Simulation summary

DD-PBE0 on HSE06 geometries run on low quartz (silica), substitutional Ir impurity at the Si site, charge +2, spin 1/2, about C2 symmetry, nucleus: Si with 4 O at 1.58 to 1.74 Å, 3.23 Å from the atom with the most spin, mean of 2 alike (remark: the isotropic part lacks core polarization) finished: isotropic ²⁹Si hyperfine coupling a = 2.44 MHz, axial ²⁹Si hyperfine coupling b (A∥ = a + 2b) = -0.41 MHz
DFT (r2SCAN) run on Al on the Ni site at the coincidence interface between NiAl(110) and O-terminated α-quartz SiO2(0001), substituting on the most compressed Ni site, one antisite atom per 1.74 nm², matched at 15:8 surface cells, rotated by 30°, SiO2 strained by 2.9% and 0.8% (remark: not checked against measurements; an idealized interface, with no sites tried inside the SiO2; the partner has distorted) finished: segregation energy from a substitutional site in bulk NiAl (negative if bound) = -0.80 eV
rev-vdW-DF2 on r2SCAN+rVV10 geometries run on a-SiN:H with 20 at.% H (Si44N62H26 model), one Ar atom, lowest-energy site in one cell, centered 2.16 Å from the nearest atom of the pristine glass, shortest contact Ar–H 2.31 Å (remark: not checked against measurements; the glass is a bond-switching model) finished: solution energy (from the free gas, negative if bound) = 0.53 eV
r2SCAN+rVV10 run on (benzene)(1,3-cyclohexadiene)ruthenium adsorbed on bare RuAl(110), molecularly adsorbed at 1.00 per nm² (remark: partly dissociated, with a bond stretched by over 18%; at best metastable, as a reacted form is lower in r2SCAN+rVV10) finished: deformation energy of the surface = 1.12 eV, deformation energy of the adsorbate = 4.02 eV, interaction energy of the deformed adsorbate and surface = -7.94 eV, nonlocal dispersion term of the adsorption energy = -1.09 eV
DFT (PBEsol) run on TiO2 in the rutile structure with Ca on 1 of the Ti sites and 1 O site left vacant in 8 formula units, T = 0 K, single domain, strain fixed at the zero-stress geometry, most favorable configuration found, SG Cm, ideal rutile cell axes, a ≤ b (remark: the same calculation in r2SCAN+rVV10 missed its lab check; undoped rutile TiO2 comes out much too soft) finished: permittivity between fields of ±1 MV/cm (along c) = 30.8, polarization induced by 1 MV/cm (along c, in the stiffer sense) = 2.63 μC/cm², energy density stored at 1 MV/cm (along c, in the stiffer sense) = 1.31 J/cm³, polarization induced by 1 MV/cm (along c, in the softer sense) = 2.64 μC/cm², energy density stored at 1 MV/cm (along c, in the softer sense) = 1.32 J/cm³
RPBE//r2SCAN+rVV10 run on bare Ge(100), with buckled dimers (p(2×2)), etch step (*Ge)2(*GeCl)GeCl → the surface without it + GeCl2(g) (GeCl2 leaving, with its neighbour's Cl; once the site has reacted with 1 Cl2), 1.28 nm² cell (remark: r2SCAN+rVV10 missed its lab check on desorption; for the first to leave a perfect terrace; other bonds change too) finished: reaction energy (to the separated products) = 2.37 eV, desorption energy of the gaseous product = 0.81 eV
r2SCAN+rVV10 run on single NbOBr2 sheet adopting the NbOI2 crystal structure, lowest form kept from a search in a 1×2 cell, on the polar form's lattice, space group Pm (remark: not checked against measurements; only roughly relaxed, and may have returned to the polar or another known form) finished: energy relative to the polar form = 3.00 meV per 8-atom cell, magnitude of the electrostatic potential step across it = 0.000 V, thickness between its outer atomic planes = 4.21 Å
DFT (r2SCAN) run on InGaZnO4 (P2/m), Al on Zn's site next to interstitial O, Ga and Zn ordered in rows, charge +1, C1 symmetry, atom: the defect's O, with 1 O, 1 Ga and 1 Al as neighbours finished: single-atom (Einstein) wavenumber (stiffest axis, with all other atoms held) = 747 cm-1, single-atom (Einstein) wavenumber (middle axis, with all other atoms held) = 636 cm-1, single-atom (Einstein) wavenumber (softest axis, with all other atoms held) = 247 cm-1